Compound & System & Method & Remark & Log10 of the uptake rate on W(110) over that on Si3N4 (150 °C) & Log10 of the uptake rate on W(110) over that on Si3N4 (250 °C) & Log10 of the uptake rate on W(110) over that on Si3N4 (350 °C) \\
\hline
adsorbate-free W(110) against non-crystalline Si$_3$N$_4$ with 4.3 NH$_2$ and 4.3 NH per square nanometre & initial uptake of tetrakis(ethylmethylamido)hafnium after the inhibitor butanal (100 Pa; a full layer wherever it stays), precursor supplied at 10 Pa & transition-state theory on r2SCAN+rVV10 (no better than guessing on published processes) & this method missed its lab check on sticking probabilities; first steps on ideal surfaces, not a film's selectivity; one patch of a glass that a learned potential made; the slab has a lower form; this approach missed its lab check on selectivity; uptake on W(110) may be too high & -24.8 & -20.7 & -17.7 \\